DFT results

Within MS-B86bl, Lu substituting for Sn in A15 Mo3Sn (space group Pm-3n) (1 in 8) is found to have an electronic density of states near the Fermi level (within about 0.4 eV) of 0.574 states/eV per atom.
Within r²SCAN+SOC, tetragonal Y2Ni4AlSi3 (space group P-4m2, No. 115) is found to have an electronic density of states near the Fermi level (within about 0.4 eV) of 0.563 states/eV per atom.
C substituting for B in CaBSi (space group P-6m2) (12.5% C) was studied in r²SCAN, where its electronic density of states near the Fermi level (within about 0.4 eV) equals 0.308 states/eV per atom.
Within PBEsol, neutral antisite Pt on the Au sublattice in triclinic Pt2Au2Cu3 (space group P-1, No. 2) (28 atoms per supercell) is found to have an electronic density of states near the Fermi level (within about 0.4 eV) of 0.492 states/eV per atom.
Within PBEsol, a neutral vacant Pt site (site 1 of 3) in tetragonal Sr2CaPt4Ga3 (space group P-4m2, No. 115) (30 atoms per supercell) is found to have an electronic density of states near the Fermi level (within about 0.4 eV) of 0.481 states/eV per atom.
Substitutional Sn on the Al site (site 1 of 5) in tetragonal Ti3Ru8Al5 (space group I4mm, No. 107) (1 out of 10) was studied in PBEsol, where its electronic density of states near the Fermi level (within about 0.4 eV) equals 0.661 states/eV per atom.
A neutral P interstitial in Y8P3Se4S (space group R-3m) (32-atom cell) was studied in r²SCAN, where its electronic density of states near the Fermi level (within about 0.4 eV) equals 0.259 states/eV per atom.
Within r²SCAN, Ta2NbRu3 (space group P4/mmm) is found to have an electronic density of states near the Fermi level (within about 0.4 eV) of 0.722 states/eV per atom.